{"compound": "Nb3ScN4", "space_group": "Pm-3m", "system": "(100) slab", "method": "r2SCAN", "surface energy [J/m2]": 1.37}
{"compound": "ordered Mg0.5Cd0.5SiAs2", "space_group": "I-4", "system": "(101) slab", "method": "r2SCAN", "surface energy [J/m2]": 0.83}